Simulation summary

intermediate in the aqueous oxidation of the Si-Si bond of SiH2(OH)-Si(GeH3)3 (a cluster model of SiGe) by peracetic acid, 3 further explicit waters, etchant at 1 mol/L, multistep oxidation; at this point: adduct / ωB97M-V/SMD//B3LYP-D4 / Wiberg bond index of the Si–Si bond to the leaving group 0.89 / IAO atomic charge at the Si centre 0.92 e / IAO partial charge of the leaving silicon atom -0.11 e
first intermediate in the aqueous cleavage of the Si-Si bond of SiH2(SiH3)-SiH3 (a cluster model of silicon) by HO2⁻ (keeping its O-O bond), 3 further explicit waters, etchant at 1 mol/L, associative path; at this point: adduct / ωB97M-V/SMD//B3LYP-D4 / Wiberg bond index of the Si–Si bond to the leaving group 0.95 / IAO atomic charge at the Si centre 0.36 e / IAO partial charge of the leaving silicon atom 0.34 e / new-bond Si–O Wiberg index 0.30
first intermediate in the aqueous cleavage of the Si-Si bond of Si(SiH3)2F-SiH3 (a cluster model of silicon) by F⁻, 3 further explicit waters, etchant at 1 mol/L, associative path; at this point: adduct / ωB97M-V/SMD//B3LYP-D4 / Wiberg bond index of the Si–Si bond to the leaving group 0.96 / IAO atomic charge at the Si centre 0.61 e / IAO partial charge of the leaving silicon atom 0.36 e
the third transition state in the aqueous oxidation of the Si-Si bond of SiH(SiH3)F-SiH3 (a cluster model of silicon) by HO2⁻, 3 further explicit waters, etchant at 1 mol/L, multistep oxidation; at this point: Si-O forms and Si-O breaks / ωB97M-V/SMD//B3LYP-D4 / Wiberg bond index of the Si–Si bond to the leaving group 0.94 / IAO atomic charge at the Si centre 0.68 e / IAO partial charge of the leaving silicon atom 0.48 e / WBI of the forming Si–O bond 0.07
first transition state in the aqueous oxidation of the Si-Si bond of SiH2(OH)-Si(GeH3)3 (a cluster model of SiGe) by H2O2, 3 further explicit waters, etchant at 1 mol/L, multistep oxidation; at this point: Si-O forms and 2 H transfers / ωB97M-V/SMD//B3LYP-D4 / Wiberg bond index of the Si–Si bond to the leaving group 0.88 / IAO atomic charge at the Si centre 0.92 e / IAO partial charge of the leaving silicon atom -0.11 e / WBI of the forming Si–O bond 0.43
second transition state in the aqueous oxidation of the Si-Si bond of SiF3-SiH3 (a cluster model of silicon) by peracetic acid, 3 further explicit waters, etchant at 1 mol/L, multistep oxidation; at this point: Si-O forms, Si-Si breaks, O-O breaks and H transfer / ωB97M-V/SMD//B3LYP-D4 / Wiberg bond index of the Si–Si bond to the leaving group 0.68 / IAO atomic charge at the Si centre 1.73 e / IAO partial charge of the leaving silicon atom 0.35 e
the second transition state in the aqueous cleavage of the Si-Si bond of SiH(OH)-SiH2 in the ring SiH(OH)(SiH2)3 (a cluster model of amorphous silicon) by HF2⁻, 3 further explicit waters, etchant at 1 mol/L, associative path; at this point: Si-Si breaks / ωB97M-V/SMD//B3LYP-D4 / Wiberg bond index of the Si–Si bond to the leaving group 0.35 / IAO atomic charge at the Si centre 1.13 e / IAO partial charge of the leaving silicon atom -0.26 e
second transition state in the aqueous cleavage of the Si-Si bond of Si(OH)F-Si on an edge of a ten-atom cage cut from silicon and capped with H, as on a (100) face (a cluster model of silicon) by HF, 3 further explicit waters, etchant at 1 mol/L, associative path; at this point: Si-Si breaks / ωB97M-V/SMD//B3LYP-D4 / Wiberg bond index of the Si–Si bond to the leaving group 0.14 / IAO atomic charge at the Si centre 1.60 e / IAO partial charge of the leaving silicon atom -0.42 e
intermediate in the aqueous oxidation of the Si-Si bond of SiH2(OH)-SiH2PH2 (a cluster model of phosphorus-doped silicon) by peracetic acid, 3 further explicit waters, etchant at 1 mol/L, multistep oxidation; at this point: adduct / ωB97M-V/SMD//B3LYP-D4 / Wiberg bond index of the Si–Si bond to the leaving group 0.86 / IAO atomic charge at the Si centre 0.93 e / IAO partial charge of the leaving silicon atom 0.30 e
first transition state in the aqueous oxidation of the Si-Si bond of Si(SiH3)(CH3)(OH)-SiH3 (a cluster model of silicon with carbon) by H2O2, 3 further explicit waters, etchant at 1 mol/L, multistep oxidation; at this point: Si-O forms and 2 H transfers / ωB97M-V/SMD//B3LYP-D4 / Wiberg bond index of the Si–Si bond to the leaving group 0.91 / IAO atomic charge at the Si centre 0.93 e / IAO partial charge of the leaving silicon atom 0.30 e / WBI of the forming Si–O bond 0.41
second transition state in the aqueous cleavage of the Si-Si bond of SiH(SiH3)2-SiH3 (a cluster model of silicon) by HF with acetic acid, 3 further explicit waters, etchant at 1 mol/L, its parts already together, associative path; at this point: Si-Si breaks and H transfer / ωB97M-V/SMD//B3LYP-D4 / Wiberg bond index of the Si–Si bond to the leaving group 0.13 / IAO atomic charge at the Si centre 0.64 e / IAO partial charge of the leaving silicon atom -0.08 e
transition state in the aqueous cleavage of the Si-Si bond of SiH3-SiH3 (a cluster model of silicon) by acid hydrolysis with H3O⁺, 3 further explicit waters, etchant at 1 mol/L, direct path with no adduct; at this point: Si-O forms, Si-Si breaks and 2 H transfers / ωB97M-V/SMD//B3LYP-D4 / Wiberg bond index of the Si–Si bond to the leaving group 0.35 / IAO atomic charge at the Si centre 0.83 e / IAO partial charge of the leaving silicon atom 0.07 e / WBI of the forming Si–O bond 0.46
second transition state in the aqueous cleavage of the Si-Si bond of SiH2F-SiH3 (a cluster model of silicon) by F⁻, 3 further explicit waters, etchant at 1 mol/L, associative path; at this point: Si-Si breaks / ωB97M-V/SMD//B3LYP-D4 / Wiberg bond index of the Si–Si bond to the leaving group 0.14 / IAO atomic charge at the Si centre 1.44 e / IAO partial charge of the leaving silicon atom -0.28 e
intermediate in the aqueous oxidation of the Si-Si bond of Si(SiH3)(PH2)(OH)-SiH3 (a cluster model of silicon with phosphorus) by H2O2, 3 further explicit waters, etchant at 1 mol/L, multistep oxidation; at this point: adduct / ωB97M-V/SMD//B3LYP-D4 / Wiberg bond index of the Si–Si bond to the leaving group 0.79 / IAO atomic charge at the Si centre 0.78 e / IAO partial charge of the leaving silicon atom 0.27 e
first intermediate in the aqueous cleavage of the Si-Si bond of Si(OH)-Si under the dimer of a nine-atom cage cut from Si(100) and capped with H (a cluster model of silicon) by OH⁻, 3 further explicit waters, etchant at 1 mol/L, associative path; at this point: adduct / ωB97M-V/SMD//B3LYP-D4 / Wiberg bond index of the Si–Si bond to the leaving group 0.89 / IAO atomic charge at the Si centre 0.83 e / IAO partial charge of the leaving silicon atom 0.13 e
transition state in the aqueous cleavage of the Si-Si bond of Si(SiH3)2(OH)-SiH3 (a cluster model of silicon) by H3PO4, 3 further explicit waters, etchant at 1 mol/L, direct path with no adduct; at this point: Si-O forms, Si-Si breaks and H transfer / ωB97M-V/SMD//B3LYP-D4 / Wiberg bond index of the Si–Si bond to the leaving group 0.07 / IAO atomic charge at the Si centre 1.00 e / IAO partial charge of the leaving silicon atom -0.26 e / WBI of the forming Si–O bond 0.65
the first transition state in the aqueous cleavage of the Si-Si bond of SiH(SiH3)2-SiH3 (a cluster model of silicon) by water (helped by H3PO4), 3 further explicit waters, etchant at 1 mol/L, associative path; at this point: Si-O forms and 2 H transfers / ωB97M-V/SMD//B3LYP-D4 / Wiberg bond index of the Si–Si bond to the leaving group 0.74 / IAO atomic charge at the Si centre 0.33 e / IAO partial charge of the leaving silicon atom 0.17 e / WBI of the forming Si–O bond 0.33
second intermediate in the aqueous oxidation of the Si-Si bond of SiH2(OH)-SiH(SiH3)2 (a cluster model of silicon) by H2O2, 3 further explicit waters, etchant at 1 mol/L, multistep oxidation; at this point: adduct / ωB97M-V/SMD//B3LYP-D4 / Wiberg bond index of the Si–Si bond to the leaving group 0.95 / IAO atomic charge at the Si centre 0.83 e / IAO partial charge of the leaving silicon atom -0.02 e
second transition state in the aqueous cleavage of the Si-Si bond of Si(SiH3)F2-SiH3 (a cluster model of silicon) by water (helped by F⁻), 3 further explicit waters, etchant at 1 mol/L, associative path; at this point: Si-Si breaks / ωB97M-V/SMD//B3LYP-D4 / Wiberg bond index of the Si–Si bond to the leaving group 0.08 / IAO atomic charge at the Si centre 1.60 e / IAO partial charge of the leaving silicon atom -0.30 e
first transition state in the aqueous oxidation of the Si-Si bond of Si(SiH3)(PH2)(OH)-SiH3 (a cluster model of silicon with phosphorus) by H2O2, 3 further explicit waters, etchant at 1 mol/L, multistep oxidation; at this point: Si-O forms and 2 H transfers / ωB97M-V/SMD//B3LYP-D4 / Wiberg bond index of the Si–Si bond to the leaving group 0.91 / IAO atomic charge at the Si centre 0.77 e / IAO partial charge of the leaving silicon atom 0.32 e / WBI of the forming Si–O bond 0.35
second transition state in the aqueous oxidation of the Si-Si bond of Si(SiH3)2(OH)-SiH3 (a cluster model of silicon) by H2O2, 2 further explicit waters, etchant at 1 mol/L, multistep oxidation; at this point: Si-O forms, Si-Si breaks, O-O breaks and H transfer / ωB97M-V/SMD//B3LYP-D4 / Wiberg bond index of the Si–Si bond to the leaving group 0.77 / IAO atomic charge at the Si centre 0.79 e / IAO partial charge of the leaving silicon atom 0.33 e
second transition state in the aqueous cleavage of the Si-Si bond of Si(SiH3)F2-SiH3 (a cluster model of silicon) by HO2⁻ (keeping its O-O bond), 3 further explicit waters, etchant at 1 mol/L, associative path; at this point: Si-O forms, Si-Si breaks and H transfer / ωB97M-V/SMD//B3LYP-D4 / Wiberg bond index of the Si–Si bond to the leaving group 0.10 / IAO atomic charge at the Si centre 1.56 e / IAO partial charge of the leaving silicon atom -0.02 e / WBI of the forming Si–O bond 0.03
the first transition state in the aqueous cleavage of the Si-Si bond of Si(OH)3-SiH3 (a cluster model of silicon) by HF, 1 further explicit water, etchant at 1 mol/L, associative path; at this point: Si-F forms and 2 H transfers / ωB97M-V/SMD//B3LYP-D4 / Wiberg bond index of the Si–Si bond to the leaving group 0.89 / IAO atomic charge at the Si centre 1.54 e / IAO partial charge of the leaving silicon atom 0.30 e / WBI of the forming Si–F bond 0.30
the second transition state in the aqueous oxidation of the Si-Si bond of Si(SiH3)(OH)2-SiH3 (a cluster model of silicon) by H2O2 with NH3, 3 further explicit waters, etchant at 1 mol/L, its parts already together, multistep oxidation; at this point: Si-O forms, Si-Si breaks, O-O breaks and H transfer / ωB97M-V/SMD//B3LYP-D4 / Wiberg bond index of the Si–Si bond to the leaving group 0.68 / IAO atomic charge at the Si centre 1.22 e / IAO partial charge of the leaving silicon atom 0.25 e
the second transition state in the aqueous cleavage of the Si-Si bond of SiH(NH2)2-SiH3 (a cluster model of silicon-rich nitride) by OH⁻, 3 further explicit waters, etchant at 1 mol/L, associative path; at this point: Si-Si breaks / ωB97M-V/SMD//B3LYP-D4 / Wiberg bond index of the Si–Si bond to the leaving group 0.29 / IAO atomic charge at the Si centre 1.48 e / IAO partial charge of the leaving silicon atom -0.25 e
the first transition state in the aqueous oxidation of the Si-Si bond of SiF-Si under the dimer of a nine-atom cage cut from Si(100) and capped with H (a cluster model of silicon) by peracetic acid, 3 further explicit waters, etchant at 1 mol/L, multistep oxidation; at this point: Si-O forms and H transfer / ωB97M-V/SMD//B3LYP-D4 / Wiberg bond index of the Si–Si bond to the leaving group 0.94 / IAO atomic charge at the Si centre 0.67 e / IAO partial charge of the leaving silicon atom 0.20 e / WBI of the forming Si–O bond 0.22
second transition state in the aqueous cleavage of the Si-Si bond of SiH(OSiH3)(SiH3)-SiH3 (a cluster model of silicon's native oxide) by HF, 3 further explicit waters, etchant at 1 mol/L, associative path; at this point: Si-Si breaks and 2 H transfers / ωB97M-V/SMD//B3LYP-D4 / Wiberg bond index of the Si–Si bond to the leaving group 0.12 / IAO atomic charge at the Si centre 1.21 e / IAO partial charge of the leaving silicon atom -0.21 e
second transition state in the aqueous oxidation of the Si-Si bond of Si(SiH3)3-SiH3 (a cluster model of silicon) by H2O2, 3 further explicit waters, etchant at 1 mol/L, multistep oxidation; at this point: Si-O forms, Si-Si breaks, O-O breaks and H transfer / ωB97M-V/SMD//B3LYP-D4 / Wiberg bond index of the Si–Si bond to the leaving group 0.71 / IAO atomic charge at the Si centre -0.20 e / IAO partial charge of the leaving silicon atom 0.66 e / WBI of the forming Si–O bond 0.15
the first transition state in the aqueous cleavage of the Si-Si bond of SiH2(OH)-SiH2BH3⁻ (a cluster model of boron-doped silicon) by F⁻, 3 further explicit waters, etchant at 1 mol/L, associative path; at this point: Si-F forms / ωB97M-V/SMD//B3LYP-D4 (remark: continuum solvation is poor at so high a charge) / Wiberg bond index of the Si–Si bond to the leaving group 0.96 / IAO atomic charge at the Si centre 0.84 e / IAO partial charge of the leaving silicon atom 0.30 e / WBI of the forming Si–F bond 0.15
the first intermediate in the aqueous cleavage of the Si-Si bond of SiH2(SiH3)-SiH3 (a cluster model of silicon) by F⁻ with NH4⁺, 3 further explicit waters, etchant at 1 mol/L, its parts already together, associative path; at this point: adduct / ωB97M-V/SMD//B3LYP-D4 / Wiberg bond index of the Si–Si bond to the leaving group 0.83 / IAO atomic charge at the Si centre 0.50 e / IAO partial charge of the leaving silicon atom 0.19 e / new-bond Si–F Wiberg index 0.27
the first transition state in the aqueous cleavage of the Si-Si bond of Si(SiH3)2(OH)-SiH3 (a cluster model of silicon) by F⁻, 1 further explicit water, etchant at 1 mol/L, associative path; at this point: Si-F forms / ωB97M-V/SMD//B3LYP-D4 / Wiberg bond index of the Si–Si bond to the leaving group 0.93 / IAO atomic charge at the Si centre 0.67 e / IAO partial charge of the leaving silicon atom 0.34 e / WBI of the forming Si–F bond 0.20
second transition state in the aqueous cleavage of the Si-Si bond of SiH(GeH3)(SiH3)-SiH3 (a cluster model of SiGe) by HF2⁻, 3 further explicit waters, etchant at 1 mol/L, associative path; at this point: Si-Si breaks and 2 H transfers / ωB97M-V/SMD//B3LYP-D4 / Wiberg bond index of the Si–Si bond to the leaving group 0.08 / IAO atomic charge at the Si centre 0.73 e / IAO partial charge of the leaving silicon atom -0.06 e